compound & space group & system & theory & remark & isotropic HFCC of ²⁹Si [MHz] & ²⁹Si dipolar hyperfine coupling T (A∥ = a$_{iso}$ + 2T) [MHz] \\
\hline
3C-SiC & F-43m & N on C's site next to a vacancy of Si, 3C polytype, charge -1, spin 1, about C3v symmetry, nucleus: Si with 4 C at 1.82 to 1.91 Å, 1.82 Å from the atom with the most spin, mean of 3 alike & r2SCAN on HSE06 geometries & the isotropic part lacks core polarization & 12.5 & 0.11 \\
diamond cubic Si & Fd-3m & Au on Si's site next to Sb on Si's site, charge +1, spin 1/2, about Cs symmetry, nucleus: Si with 3 Si at 2.32 to 2.35 Å and 1 Au at 2.42 Å, with the most spin & r2SCAN on HSE06 geometries & the ground state is unsure; the isotropic part lacks core polarization & -88.5 & -31.1 \\